Computed values

At the PBE level, MgF2 (Pa-3) (remark: doubtful: it includes the strain energy of another functional's geometry) shows an energy relative to the rutile phase of 66.64 meV per atom. According to PBEsol, SnO2 (P6222) (remark: doubtful: it includes the strain energy of another functional's geometry) has an energy relative to the rutile phase of 476.1 meV per atom. At the LAK level, RuO2 (I41/amd) (remark: doubtful: it includes the strain energy of another functional's geometry) shows an energy relative to the rutile phase of 207.6 meV per atom. According to SCAN, HfO2 (I41/amd) (remark: doubtful: it includes the strain energy of another functional's geometry) has an energy relative to the rutile phase of 347.4 meV per atom. At the LDA level, MgH2 (Imma) (starting from the Imma phase) shows an energy relative to the rutile phase of 150.2 meV per atom. According to PBEsol, GeO2 (I41/amd) has an energy relative to the rutile phase of 73.03 meV per atom. According to LDA, cubic TiO2 (Fm-3m) has an energy relative to the rutile phase of 205.3 meV per atom.